First-principles data

We ran HSE06 (CP2K, on a learned potential's structure) on Si hopping along Si⁰-Si³⁺-O at a Si(110)/SiO2 interface, model A (entry 8: Si-Si 2.34 Å, Si-O-Si 134°) and found that its final-state energy relative to the initial state of the hop is -0.740 eV.